Calculated properties

* YCo2Ga2 (I4/mmm), Ta substituting for Y, 1 in 5: optB88-vdW (remark: doubtful: it includes the strain energy of another functional's geometry) substitution energy 2.85 eV
* orthorhombic Al3 Ga2 In2 Sb7 (Imm2, no. 44), substitutional Zn on the Al site (site 1 of 2), site fraction 1/6: HSE06 substitution energy 0.79 eV
* orthorhombic Cu2 Rb1 S4 V1 (Ama2, no. 40), substitutional Tl on the Rb site, site fraction 1/4: r2SCAN+SOC substitution energy 2.27 eV
* rhombohedral As7 B1 Ga5 In1 (R3m, no. 160), substitutional Sn on the In site, site fraction 1/4: N12 (remark: doubtful: it includes the strain energy of another functional's geometry) substitution energy 0.32 eV
* tetragonal Ca1 O4 W1 (I41/amd, no. 141), substitutional Ta on the W site, site fraction 1/6: PBEsol (remark: doubtful: two programs disagree under PBEsol) substitution energy 1.19 eV
* 2H-WSe2, substitutional Sn on the Se site, site fraction 1/16: r2SCAN+rVV10 (remark: doubtful: it includes the strain energy of another functional's geometry) substitution energy 3.25 eV
* tetragonal Mg2 Rh3 W1 (P4/mmm, no. 123), substitutional Pb on the Mg site, site fraction 1/8: PBEsol substitution energy 0.42 eV
* Cu3PSe4 (Pmn21), Fe substituting for Cu (site 2 of 2), 1 in 12: r2SCAN substitution energy 0.45 eV
* trigonal Bi2 Pd1 Sn6 (P31m, no. 157), substitutional Cd on the Bi site, site fraction 1/6: PBEsol substitution energy -0.01 eV
* hexagonal Bi2 O9 Si3 (P63/m, no. 176), substitutional vanadium on the Bi site, site fraction 1/4: PBEsol substitution energy -0.37 eV
* tetragonal Ga1 La3 Zn2 (P4/mmm, no. 123), substitutional Li on the Zn site, site fraction 1/8: r2SCAN (remark: doubtful) substitution energy 0.62 eV
* Cd3Hg5Te8 (Cm), P substituting for Te (site 6 of 8), 1 in 16: HSE06 (remark: doubtful: a missing or small moment may come from starting with too little spin, or none) substitution energy 1.59 eV
* cubic Bi1 Rh1 Se1 (P213, no. 198), substitutional Ru on the Rh site, site fraction 1/8: r2SCAN (remark: doubtful) substitution energy 1.07 eV
* monoclinic Hf4 S5 Se5 Zr1 (Cm, no. 8), substitutional P on the Se site (site 5 of 5), site fraction 1/10: HSE06+D3(BJ) substitution energy 2.61 eV
* monoclinic O8 P2 Sr1 Ti1 (C2/c, no. 15), substitutional As on the P site, site fraction 1/8: r2SCAN (remark: doubtful: the cell isn't fully relaxed) substitution energy 4.17 eV
* tetragonal Cu1 In1 Te2 (I-42d, no. 122), substitutional Cd on the In site, site fraction 1/8: PBEsol (remark: doubtful) substitution energy -0.02 eV
* monoclinic Cl4 K2 Rb1 Tl1 (P2/m, no. 10), substitutional Br on the Cl site (next to 3 K, 1 Rb and 2 Tl), site fraction 1/16: r2SCAN+rVV10 (remark: doubtful: it includes the strain energy of another functional's geometry) substitution energy 0.29 eV
* In3Al4As5Sb2 (Cm), Cd substituting for In (site 2 of 3), 1 in 9: r2SCAN substitution energy 0.94 eV
* In2AlPSb2 (I-4m2), Pb substituting for Al, 1 in 5: PBEsol (remark: doubtful) substitution energy 1.02 eV
* Ca2LaAlN (P2/m), Zn substituting for Al, 1 in 6: HSE06 substitution energy 0.31 eV
* Mg2ScZrAu2Ag2 (P-4m2), Ta substituting for Zr, 1 in 4: r2SCAN substitution energy 1.66 eV
* trigonal Mo1 N1 (P31c, no. 159), substitutional Mg on the Mo site (site 1 of 2), site fraction 1/24: AM05 (remark: doubtful: it includes the strain energy of another functional's geometry) substitution energy -0.23 eV
* W2Mo (C2/m), Mn substituting for W (next to 6 Mo and 2 W), 1 in 16: HSE06 substitution energy 0.93 eV
* monoclinic Cd1 Mg2 O4 Zn1 (Pm, no. 6), substitutional Ag on the Cd site (site 1 of 2), site fraction 1/4: PBEsol+D3(BJ) (remark: doubtful: it includes the strain energy of another functional's geometry) substitution energy 2.85 eV